Crystal & Case & Theory & Chromium 3d content of the orbital vacated by vertical electron removal [%] & Oxygen 2p content of the orbital vacated by vertical electron removal [%] & Carbon 2p content of the orbital vacated by vertical electron removal [%] & RMS radius of the vertically ionized orbital [Å] \\
\hline
gaseous Cr(CO)4(SMe2) & name: tetracarbonyl(dimethyl sulfide)chromium & ωB97M-V//ωB97X-D3(BJ) & 70 & 15 & 11 & 1.6 \\